compound	space group	method	volume [Å3/atom]
Ba14Ag14Sb13P	P-6	HSEsol	30.3
GdRuO4	C2/c	r²SCAN	12.3
YNi4P4	P4/mmm	r²SCAN	14.7
LiMgAlSi3As6	Cc	r²SCAN	22.3
Cu3PtAl4Te8	P-4	r²SCAN+rVV10	27.2
CaCoC2	Cmcm	r²SCAN	12.5
Ce2Ta2C3	C2/m	PBEsol	14.5
ErAuO2	R-3m	r²SCAN	15.9
In8AsP7	Pm	r²SCAN+rVV10	25.8
Zr2Ti2C3	C2/m	r²SCAN	13.4
Ni3InSnS2	R-3m	r²SCAN	16.0
α-PbSnF4	P4/nmm	PBEsol	16.1